1. gas-phase reaction ZrCl3(OiPr) → ZrCl3(OH) + propene: PBE0-D3(BJ) (remark: not checked against measurements) entropy of activation at 298 K and 1 bar (one step) 8 J/(mol K)
2. gas-phase insertion Pt(MeCp)(CH3)3 + SiHCl → Pt(SiHClCH3)(MeCp)(CH3)2: ωB97X-D3(BJ) ΔS‡ (298 K, 1 bar, singlet path, vs. separated reactants) -198.4 J/(mol K), zero-point vibrational energy contribution to the enthalpy of activation from separated reactants along the singlet path 10.4 kJ mol⁻¹
3. the gas-phase abstraction Al(CH3CH(CH3)O)(CH3)2 + CF3 → Al(CH3CH(CH2)O)(CH3)2 + CHF3: ωB97X-D3(BJ) entropy change from separated reactants to the transition state on the doublet potential energy surface at 298 K and 1 bar -181.6 J/(mol K), ΔZPE‡ (doublet, relative to separated reactants) -11.6 kJ mol⁻¹
4. homogeneous gas-phase protolytic reaction between ZrClI3 and HI producing ZrI4 and HCl: ωB97X-D3(BJ) ΔS‡ (298 K, 1 bar, singlet path, vs. separated reactants) -146.8 J/(mol K), zero-point vibrational energy contribution to the enthalpy of activation from separated reactants along the singlet path -3.2 kJ mol⁻¹